Calculated properties

P trapped at a vacancy of Ni in Ni3Si in Pm-3m (P next to 11 Ni and 1 Si, one Si atom moved from its own site to a site of Ni) was studied in r2SCAN meta-GGA, where its minimum P-Ni distance equals 2.28 angstrom, its minimum P-Si distance equals 2.69 angstrom and its d(P–V_Si) with the vacancy at the nearest ideal Si site equals 0.21 angstrom.